Computed values

Calculations on monoclinic Hg2OCl (space group P2/c, monoclinic) with r2SCAN+rVV10 yield a density of 8.84 g/cm3, a formation energy ΔEcp relative to the most competing phases of 140 meV per atom and an atomization energy per atom of 1.87 eV/atom. In the lab, Hg2OCl (terlinguaite, C2/c) shows a density of 9.31 g/cm³ (X-ray).
With r2SCAN, we obtain for Na3Sr2TaO6 (space group Fddd) a density of 5.26 g/cm3, a formation energy ΔEcp relative to the most competing phases of 19 meV per atom and an atomization energy per atom of 5.31 eV/atom.
With r2SCAN, we obtain for cubic TiCoBi (space group F-43m, cubic) a density of 9.78 g/cm3 and an atomization energy per atom of 4.17 eV/atom.
With r2SCANh, we obtain for rhombohedral PtTe15O48 (space group R-3, rhombohedral) a density of 6.57 g/cm3 and a formation energy ΔEcp relative to the most competing phases of 43 meV per atom.
Calculations on monoclinic NdCuS2 (space group P2_1/c, monoclinic) with r2SCAN yield a density of 5.66 g/cm3 and a formation energy ΔEcp relative to the most competing phases of -35 meV per atom.
Calculations on rhombohedral Pb2YSbO6 (space group R3, rhombohedral) with r2SCAN yield a density of 8.21 g/cm3, a formation energy ΔEcp relative to the most competing phases of 16 meV per atom and an atomization energy per atom of 4.97 eV/atom.
With r2SCAN, we obtain for BaMgPd (space group P4/nmm) a density of 5.21 g/cm3, an atomization energy per atom of 3.11 eV/atom and a D(EF) of 0.30 per eV per atom.
With r2SCAN+rVV10, we obtain for rhombohedral BeZnGaAlSbAsTe2 (space group R3m, rhombohedral) a density of 5.09 g/cm3, a formation energy ΔEcp relative to the most competing phases of 50 meV per atom and an atomization energy per atom of 3.30 eV/atom.
Calculations on LaTaO4 (space group I41/a) with r2SCAN yield a density of 7.51 g/cm3, a formation energy ΔEcp relative to the most competing phases of 13 meV per atom and an atomization energy per atom of 7.38 eV/atom.
With r2SCAN+rVV10, we obtain for hexagonal In2Ta3S6 (space group P-62m, hexagonal) a density of 7.05 g/cm3, a formation energy ΔEcp relative to the most competing phases of 42 meV per atom, an atomization energy per atom of 5.44 eV/atom and a D(EF) of 0.25 per eV per atom.
Calculations on tetragonal GdBiZr6O16 (space group I-4m2, tetragonal) with r2SCAN yield a density of 6.90 g/cm3, a formation energy ΔEcp relative to the most competing phases of 47 meV per atom and an atomization energy per atom of 6.86 eV/atom.
Calculations on tetragonal NdZnAl3 (space group I4mm, tetragonal) with r2SCAN yield a density of 4.94 g/cm3, a formation energy ΔEcp relative to the most competing phases of 1 meV per atom and a D(EF) of 0.31 per eV per atom.
With r2SCAN, we obtain for monoclinic CaLaAgHgO4 (space group P2/m, monoclinic) a density of 6.25 g/cm3, a formation energy ΔEcp relative to the most competing phases of 18 meV per atom and an atomization energy per atom of 4.73 eV/atom.
Calculations on trigonal Zr2O3 (space group P-3m1, trigonal) with r2SCAN yield a density of 6.79 g/cm3, a formation energy ΔEcp relative to the most competing phases of 277 meV per atom, an atomization energy per atom of 7.11 eV/atom and a D(EF) of 0.34 per eV per atom.
With r2SCAN, we obtain for monoclinic Dy8Si8O27 (space group P2/m, monoclinic) a density of 5.72 g/cm3 and a formation energy ΔEcp relative to the most competing phases of 34 meV per atom.
Calculations on rhombohedral Mn9Pd10Ge8 (space group R3, rhombohedral) with r2SCAN yield a density of 8.72 g/cm3, a formation energy ΔEcp relative to the most competing phases of 27 meV per atom, an atomization energy per atom of 4.14 eV/atom and a D(EF) of 0.33 per eV per atom.
With HSE06, we obtain for Mn16TeSe15 (space group I-43m) a density of 4.34 g/cm3 and a formation energy ΔEcp relative to the most competing phases of 5 meV per atom.
With PBEsol, we obtain for tetragonal Co2TlAs2 (space group I4/mmm, tetragonal) a density of 8.57 g/cm3, a formation energy ΔEcp relative to the most competing phases of 128 meV per atom and a D(EF) of 0.51 per eV per atom.
With r2SCAN, we obtain for monoclinic NiRu3Sb8 (space group P2/m, monoclinic) a density of 8.62 g/cm3, a formation energy ΔEcp relative to the most competing phases of 25 meV per atom, an atomization energy per atom of 3.90 eV/atom and a D(EF) of 0.27 per eV per atom.
With r2SCAN, we obtain for hexagonal RbZr2O2N (space group P6_3/mmc, hexagonal) a density of 6.16 g/cm3, a formation energy ΔEcp relative to the most competing phases of 115 meV per atom, an atomization energy per atom of 6.17 eV/atom and a D(EF) of 0.25 per eV per atom.
Calculations on rhombohedral Hf3Hg2N2 (space group R-3m, rhombohedral) with r2SCANh yield a density of 14.57 g/cm3 and a formation energy ΔEcp relative to the most competing phases of 81 meV per atom.
Calculations on monoclinic Mg3Ga4Al2Te12 (space group C2, monoclinic) with r2SCAN yield a density of 4.68 g/cm3, a formation energy ΔEcp relative to the most competing phases of 0 meV per atom and an atomization energy per atom of 3.06 eV/atom.
Calculations on orthorhombic PaCoSi (space group Pnma, orthorhombic) with r2SCAN yield a density of 10.28 g/cm3, a formation energy ΔEcp relative to the most competing phases of 13 meV per atom, an atomization energy per atom of 5.81 eV/atom and a D(EF) of 0.15 per eV per atom.
With r2SCAN, we obtain for CaCoGa5 (space group P4/mmm) a density of 6.22 g/cm3, a formation energy ΔEcp relative to the most competing phases of 71 meV per atom, an atomization energy per atom of 3.30 eV/atom and a D(EF) of 0.36 per eV per atom.
With r2SCAN+rVV10, we obtain for rhombohedral K3CuS2 (space group R-3c, rhombohedral) a density of 2.28 g/cm3, a formation energy ΔEcp relative to the most competing phases of -19 meV per atom and an atomization energy per atom of 3.26 eV/atom.
Calculations on V4Fe2Pt3 (space group I4/mmm) with r2SCAN yield a density of 12.43 g/cm3, a formation energy ΔEcp relative to the most competing phases of 116 meV per atom, an atomization energy per atom of 5.39 eV/atom and a D(EF) of 0.62 per eV per atom.
Calculations on triclinic Pt2Br3F5 (space group P-1, triclinic) with rev-vdW-DF2 yield a density of 6.40 g/cm3 and a formation energy ΔEcp relative to the most competing phases of 11 meV per atom.
Calculations on monoclinic CuV2O6 (space group C2/c, monoclinic) with r2SCAN+U yield a density of 4.32 g/cm3 and a formation energy ΔEcp relative to the most competing phases of 6 meV per atom.
With r2SCAN, we obtain for hexagonal KLiNb2O4 (space group P6_3/mmc, hexagonal) a density of 5.56 g/cm3 and an atomization energy per atom of 5.79 eV/atom.
Calculations on trigonal Ti2Ir3Al (space group P-3m1, trigonal) with r2SCAN yield a density of 13.29 g/cm3, a formation energy ΔEcp relative to the most competing phases of 106 meV per atom, an atomization energy per atom of 6.65 eV/atom and a D(EF) of 0.66 per eV per atom.
Calculations on orthorhombic Sc5O2N3 (space group Immm, orthorhombic) with r2SCAN yield a density of 4.42 g/cm3, a formation energy ΔEcp relative to the most competing phases of 13 meV per atom, an atomization energy per atom of 6.68 eV/atom and a D(EF) of 0.21 per eV per atom.
Calculations on trigonal Rb3As2Cl9 (space group P-3m1, trigonal) with r2SCAN+rVV10 yield a density of 3.11 g/cm3, a formation energy ΔEcp relative to the most competing phases of -35 meV per atom and an atomization energy per atom of 3.01 eV/atom.